Simulation summary

Al$_{2}$CuRh (No. 225), shear strain of +1.12% between the [001] and [110] directions | DFT-PBE (remark: doubtful) | shear stress 1.002 GPa
Ti$_{2}$SrBaO$_{6}$ (No. 107), shear strain of +1.5% between the [001] and [100] directions | SevenNet-0 (machine-learned potential) | shear stress 0.904 GPa
K3TaNb2O9 (P4mm), +1.5% shear strain between [110] and [001] | DFT-PBEsol | shear stress 1.244 GPa
Al$_{7}$CuCo$_{4}$Rh$_{2}$ (No. 38), shear strain of +3.6% between the [100] and [010] directions | DFT-PBEsol (remark: doubtful) | shear stress 4.848 GPa
Al$_{2}$FeLa$_{3}$O$_{9}$ (No. 164), shear strain of +5.4% between the [1-100] and [11-20] directions | DFT-PBE | shear stress 5.766 GPa
Sr2NiMoO6 (Fm-3m), +4.5% shear strain between [001] and [110] | DFT-PBEsol | shear stress 3.525 GPa
Sn$_{4}$Cu$_{3}$Au (No. 12), shear strain of +1.5% between the [010] and [100] directions | DFT-PBEsol (remark: doubtful) | shear stress 0.594 GPa
Cu2O (Pn-3m), +4.5% shear strain between [001] and [110] | DFT-PBEsol (remark: doubtful) | shear stress 0.173 GPa